Simulation summary

| Compound | Symmetry | System | Theory | Remark | Result |
|---|---|---|---|---|---|
| 4H-SiC | - | O(i)–Cl(C) pair, 4H polytype, charge 0, spin 1/2, on the quasi-cubic site of C, about Cs symmetry, nucleus: Si with 4 C at 1.87 to 1.89 Å, 4.83 Å from the atom with the most spin, mean of 2 alike | DFT-HSE06 | the isotropic part lacks core polarization | isotropic ²⁹Si hyperfine coupling a -27.5 MHz; axial ²⁹Si hyperfine coupling b (A∥ = a + 2b) -1.47 MHz |
| fluorinated monoclinic HfO2(-111), with 18.3 F per nm² | - | one impact of a neutral 15 eV Ar atom, incident along the normal, aimed at a point 0.1 Å from the highest atom, which is F, on a line that passes 0.08 Å from F 1.8 Å above the top and 0.69 Å from Hf at the top, slab at 0 K | r²SCAN molecular dynamics | not checked against measurements; one trajectory, not a mean | number of the slab's bonds left broken (between the atoms that remain, after relaxing) 5; number of new bonds in the slab (between the atoms that remain, after relaxing) 5 |
| clean Si(001)-2×1, strained by −1.5% in its plane | - | neutral In atom on Si's site, 2.29 nm² cell | rev-vdW-DF2//r²SCAN+rVV10 | r2SCAN+rVV10 missed its lab check; may include the trapping of the dopant's carrier | segregation energy from the ninth atomic layer to the top atomic layer (negative if favourable) -1.35 eV; segregation energy from the ninth atomic layer to the second atomic layer (negative if favourable) -0.84 eV; segregation energy from the ninth atomic layer to the third atomic layer (between the dimer rows) (negative if favourable) -0.53 eV; segregation energy from the ninth atomic layer to the third atomic layer (under a dimer row) (negative if favourable) -0.82 eV; segregation energy from the ninth atomic layer to the fourth atomic layer (between the dimer rows) (negative if favourable) -0.35 eV; segregation energy from the ninth atomic layer to the sixth atomic layer (negative if favourable) -0.07 eV |
| C on Si's site near the interface of SiO2 on the polar faces of 4H-SiC | - | 5.8 Å into the 4H-SiC from interface 1, the Si face, (0001), of 4H-SiC against SiO2 | HISS | one site in one model; shallow levels aren't counted | stable charge with the Fermi level at the VBM of 4H-SiC 1 e; stable charge with the Fermi level at the CBM of 4H-SiC 0.00 e |
| 1L-Bi2Se3 on polar 1L α-In2Se3 | - | 1×1/1×1 interface, polar sheet strained to commensurability, its P toward Bi2Se3, contact on its CN = 4 side | optB86b-vdW | not checked against measurements | valence band maximum relative to the vacuum above -5.440 eV; conduction band minimum relative to the vacuum above -5.191 eV |
| LaRhIn2 | Cmcm | r2SCAN structure, axes a < c < b | r²SCAN + spin-orbit coupling + Boltzmann transport with a constant relaxation time | the same calculation in r2SCAN missed its lab check on Hall coefficients for a constant mean free path | ordinary weak-field Hall coefficient at 295 K (negative if electron-like) (field along a) -1.56 ×10⁻¹⁰ m³/C; ordinary weak-field Hall coefficient at 295 K (negative if electron-like) (field along b) 7.74 ×10⁻¹⁰ m³/C; ordinary weak-field Hall coefficient at 295 K (negative if electron-like) (field along c) 1.45 ×10⁻¹⁰ m³/C; ordinary weak-field Hall coefficient at 295 K (negative if electron-like) (averaged over directions) 2.54 ×10⁻¹⁰ m³/C |
| LuPdAl | P-62m, hexagonal | r2SCAN-optimized geometry | LAK + Boltzmann transport with a constant relaxation time | the same calculation in r2SCAN missed its lab check on Hall coefficients for a constant mean free path; so anisotropic that a polycrystal's value can lie far from the mean | ordinary weak-field Hall coefficient at 295 K (negative if electron-like) (field along a) 1.85 ×10⁻¹⁰ m³/C; ordinary weak-field Hall coefficient at 295 K (negative if electron-like) (field along c) 1.15 ×10⁻¹⁰ m³/C; ordinary weak-field Hall coefficient at 295 K (negative if electron-like) (averaged over directions) 1.62 ×10⁻¹⁰ m³/C |
| Li2Pd | P6/mmm, hexagonal | - | r²SCAN + spin-orbit coupling | not checked against measurements; the lattice has imaginary phonons at 295 K in one or more functionals | Fermi surface area summed over both spins 23.9 Å⁻²; mean Fermi velocity 9.52 ×10⁵ m/s; density of states at the Fermi level 0.227 states/(eV atom) |
| bare Ru(0001) | - | reaction CCTBA → Co2(CO)6* + C6H10* (CCTBA = dicobalt hexacarbonyl tert-butylacetylene), 1.01 nm² cell | RPBE//r²SCAN+rVV10 | r2SCAN+rVV10 missed its lab check on barriers; a higher saddle may lie on the way; crowded by its periodic images; the adsorbed molecule has a nearly broken bond; the saddle covers only part of the step; the saddle may be that of another motion | activation barrier (from the adsorbed state) 0.87 eV |
| the reaction Ni(iPr-amd)2* + H* → Ni(iPr-amd)* + HiPr-amd* on Al/Ni-terminated NiAl(110) | - | HiPr-amd: N,N'-diisopropylacetamidine, iPr-amd: N,N'-diisopropylacetamidinate | RPBE//rev-vdW-DF2 | the saddle is only one stage's, and another may be higher; DFT didn't follow the whole path | activation barrier from the separately adsorbed reactants 0.60 eV |
| an isolated pair of neutral Mo and Cd atoms | - | lowest electronic state found, relative to the separate atoms | scalar-relativistic PBE0 | not checked against measurements | interaction energy (0.8 Å apart) 574.8 eV; interaction energy (0.9 Å apart) 347.0 eV; interaction energy (1 Å apart) 217.8 eV; interaction energy (1.1 Å apart) 141.3 eV; interaction energy (1.2 Å apart) 94.05 eV; interaction energy (1.3 Å apart) 63.86 eV |
| diamond cubic Si | Fd-3m, cubic | Sb(Si)–B(Si) pair, most stable configuration of each charge state | DD-r²SCAN | - | relaxation volume (charge 0) -5.6 Å³; slope of the formation energy with tensile biaxial strain in the (001) plane (charge 0) 44 meV/%; slope of the formation energy with tensile strain under uniaxial stress along [110] (charge 0, minimum over orientations) 16 meV/%; slope of the formation energy with tensile strain under uniaxial stress along [110] (charge 0, maximum over orientations) 26 meV/% |
| gas-phase reaction SiMe3(NHMe) → SiMe3 + NHMe | - | - | CCSD(T)//PBE0-D3(BJ) | not checked against measurements | bond dissociation enthalpy at 298 K 424.1 kJ/mol |
| gas-phase reaction SiHMe(OEt)2 + NH3 → SiHMe(NH2)(OEt) + EtOH | - | - | transition-state theory on r²SCAN-D4//PBE0-D3(BJ) | not checked against measurements; the barrier from the reactants' complex may be much higher | log10 of the rate per molecule in s⁻¹ under 100 Pa of the co-reactant (200 °C) -9.9; log10 of the rate per molecule in s⁻¹ under 100 Pa of the co-reactant (300 °C) -7.9; log10 of the rate per molecule in s⁻¹ under 100 Pa of the co-reactant (400 °C) -6.4 |
| attack of HCl(aq) that breaks the Si–N bond of Si(OH)3-N(SiH3)2 (a cluster representing silicon nitride) | - | 3 extra explicit H2O, [preassociated etchant] = 1 M, direct route, no adduct | ωB97M-V/SMD//B3LYP-D4 | this method missed its lab check | electronic energy of the reactant complex relative to the separated reactants -49.9 kJ/mol; electronic energy of the transition state relative to the separated reactants (Si-Cl forms and Si-N breaks) -1.2 kJ/mol; electronic energy of the product complex relative to the separated reactants -33.3 kJ/mol |
| P_N in free-standing monolayer h-BN | - | - | rev-vdW-DF2 | depends on the cell's size; a lower bound, as the guest's own compounds aren't counted; not checked against measurements | formation energy when neutral (B-rich, with P from black P) 1.49 eV; formation energy when neutral (N-rich, with P from black P) 4.04 eV |
| [VOF4]2- (solvent: water) | - | distorted square pyramidal, doublet | ωB97M-V/SMD//B3LYP-D4 with no outer waters | - | HOMO energy -8.587 eV; LUMO energy (may be a diffuse state) 1.032 eV; continuum solvation energy -882.2 kJ/mol; dipole moment (about the center of mass) 0.42 D |
| InGaZnO4 | P2/m, monoclinic | W(Ga), cation-ordered supercell, global-minimum configuration found per charge state | DD-r²SCAN | the supercell may bias an open shell's anisotropy; not checked against measurements | slope of the formation energy with tensile biaxial strain in the (001) plane (charge +1, Fermi level at the valence band top) 34 meV/%; slope of the formation energy with tensile strain under uniaxial stress along [100] (charge +1, Fermi level at the valence band top) 8 meV/% |
| gas-phase dissociative electron attachment e⁻ + SnMe3(NEt2) → SnMe3 + NEt2⁻ | - | - | B2GP-PLYP-D3(BJ)//ωB97X-D3(BJ) | not checked against measurements | thermochemical threshold energy at 0 K 2.08 eV |
| amorphous Ga-Zn oxide (Ga:Zn = 5:1) | - | Ga atom (neighbours O at 1.85, 1.92, 1.93, 1.98 and 2.02 Å; nearest metal Ga at 2.79 Å; 4.83 Å from the defect) at an O vacancy (charge +1; the missing O was bonded to 3 Ga and 1 Zn; nearest metals Ga at 1.6 Å, Ga at 1.9 Å, Zn at 2.6 Å, Ga at 2.8 Å and Ga at 3.6 Å) | HSE06 on r²SCAN geometries | not checked against measurements; a learned potential made the glass; this method's Ga and In couplings were 30 to 70% too small in two measured radicals; the isotropic part lacks core polarization; this form is never the stable one in HSE06 | isotropic ⁶⁹Ga hyperfine coupling 13.3 MHz; principal ⁶⁹Ga hyperfine value (smallest in size) 12.5 MHz; principal ⁶⁹Ga hyperfine value (middle in size) 12.5 MHz; principal ⁶⁹Ga hyperfine value (largest in size) 14.9 MHz |
| polar Pca2₁ phase of ZrO2 with 3.12 cat.% Mg and compensating vacancies on 1.56% of O sites | - | in-plane lattice fixed to the polar phase's (001) plane at +3% biaxial strain, most stable orientation of this phase, one Zr31MgO63 special quasirandom structure | r²SCAN+rVV10 | not checked against measurements | energy relative to the polar Pca21 film -22.7 meV per formula unit |
| gaseous MoO2Cl2(SMe2) | - | name: dichloro(dimethyl sulfide)dioxomolybdenum | B2GP-PLYP-D3(BJ)//ωB97X-D3(BJ) | not checked against measurements | vertical ionization energy 10.07 eV; adiabatic ionization energy (the cation is rearranged) 8.86 eV; vertical electron affinity 1.39 eV; adiabatic electron affinity 2.03 eV; anion vertical detachment energy 2.20 eV |
| HfZrO4 | Pc, monoclinic | Si(Hf), polar orthorhombic phase, Hf and Zr in alternate (001) planes, charge +1, spin 1/2, about C1 symmetry, nucleus: Zr with 7 O at 2.10 to 2.22 Å, 2.14 Å from the atom with the most spin | DFT-HSE06 | the isotropic part is numerically unsure by about 3 MHz; the isotropic part lacks core polarization | principal ⁹¹Zr hyperfine value (smallest in size) 7.91 MHz; principal ⁹¹Zr hyperfine value (middle in size) 8.88 MHz; principal ⁹¹Zr hyperfine value (largest in size) 9.90 MHz |
| amorphous In-Zn oxide (In:Zn = 1:1) | - | In atom (bonded to 5 O at 2.04 to 2.28 Å), defect-free, quenched sample 3 | r²SCAN with semicore states | such values missed their lab check, which had only other elements; a learned potential made the glass | quadrupole coupling C_Q of ¹¹⁵In -403 MHz |
| the reaction COH* → OH* + C* on Si-terminated NbSi2(10-12) | - | - | harmonic transition-state theory on rev-vdW-DF2 | this method missed its lab check on barriers | log10 of the forward rate constant in s⁻¹ (200 °C) 6.4; log10 of the forward rate constant in s⁻¹ (300 °C) 7.5; log10 of the forward rate constant in s⁻¹ (400 °C) 8.3; log10 of the backward rate constant in s⁻¹ (300 °C, per site at unit coverages) -4.0 |
| α-quartz SiO2 | - | F(i)–P(Si) pair, charge +1, spin 1/2, about C1 symmetry, nucleus: O with 2 Si at 1.68 to 1.88 Å, with the most spin | r²SCAN on HSE06 geometries | HSE06, which gave the structure, may spread the hole too far; in a test radical the isotropic part was over 25% off the all-electron value | isotropic ¹⁷O hyperfine coupling a -90.8 MHz; axial ¹⁷O hyperfine coupling b (A∥ = a + 2b) -106 MHz |
| polar orthorhombic (Pca21) ZrO2 with Ge on 9.38% of the cation sites | - | stress-free, one quasi-random Zr29Ge3O64 cell | DFT-HSE06 | not checked against measurements; the polar phase is strongly distorted | theoretical band gap (counting any defect levels) 5.66 eV |
| monoclinic ZrO2 | P21/c | Fe on Zr's site, charge +2, spin 3, about C1 symmetry, nucleus: O with 1 Fe at 1.85 Å and 2 Zr at 2.11 Å, 1.85 Å from the atom with the most spin | PBEsol on HSE06 geometries | not a gapped ground state in this method | isotropic ¹⁷O hyperfine coupling a -1.83 MHz; axial ¹⁷O hyperfine coupling b (A∥ = a + 2b) 2.02 MHz; quadrupole coupling eQVzz/h of ¹⁷O -3.52 MHz; net spin on the atom (in its Voronoi cell) 0.106 electrons |
| gaseous Rh(NH2NH)Cl2 | - | - | ωB97X-D3(BJ) | - | dipole moment 7.09 D |
| CuAl2 | I4/mcm, tetragonal | Na(Al) | DFT-r2SCAN | not checked against measurements | solution energy (against bulk Na and bulk Al) 1.02 eV |
| CH3CH(CH3)CH3 adsorbed on Ru/Si-terminated CsCl-type RuSi(110) | - | - | detailed balance with unit sticking on optB88-vdW//rev-vdW-DF2 | the same calculation in rev-vdW-DF2 missed its lab check on binding energies | log10 of the desorption rate constant in s⁻¹ (200 °C) 9.8; log10 of the desorption rate constant in s⁻¹ (300 °C) 10.7; log10 of the desorption rate constant in s⁻¹ (400 °C) 11.4 |
| hydrogenated amorphous SiC with 42 atomic percent hydrogen (simulated as Si40C44H60) | - | one HF molecule, diffusion bottleneck in a single cell, its center 1.68 Å from the closest atom of the guest-free glass, closest contact d(H···H) = 1.30 Å | r²SCAN+rVV10 | the glass is a bond-switching model | length of the hop over the barrier 3.8 Å; largest net move of an atom of the glass in the hop over the barrier 0.1 Å; barrier of that single hop from its shallower side (at coarser settings) 0.55 eV; barrier of that single hop from its deeper side (at coarser settings) 0.57 eV |